Calculated properties

As measured, La6Ni6P17 (I-43m) has a band gap of 0 eV (a metal, no gap). r²SCAN predicts that La6Ni6P17 (I-43m) has a computed VBM–CBM gap of 0.00 eV.